According to PBEsol, the (11-20) surface of GaAlNAs [P3m1] (3.6 Å film) has a valence band maximum below the vacuum level of 5.52 eV.

At the PBE+D3(BJ) level, a (010)-oriented GeSi2N4 surface [P21/m, #11] (5.9 Å thick film) shows a valence band maximum below the vacuum level of 6.17 eV.

According to HSE06@PBE, the (110) surface of Pb2SSe [P4/mmm] (9.0 Å film) has a valence band maximum below the vacuum level of 4.55 eV.

According to PBE, a (001)-oriented Ag2CO3 surface [P21/m, #11] (4.9 Å thick film) has a valence band maximum below the vacuum level of 5.73 eV.

According to PBE0@PBE, a (010)-oriented GeSiO4 surface [Cmmm, #65] (9.2 Å thick film) has a valence band maximum below the vacuum level of 9.28 eV.

At the PBEsol level, a sheet of ZrAsBr [P3m1] (1 layer) (remark: doubtful) shows a valence band maximum below the vacuum level of 6.08 eV.

In the lab, Bi2Te3 (R-3m) shows an ionisation energy of 5.3 eV (photoemission threshold). At the HSE06@PBE level, a 2D sheet of Bi2Te3 [R-3m, #166] (1 monolayer) shows a valence band maximum below the vacuum level of 5.60 eV.

According to PBE+D3(BJ), a 2D sheet of HfTiN2Cl2 [Pmm2, #25] (2-layer-thick film) (remark: doubtful) has a valence band maximum below the vacuum level of 5.37 eV.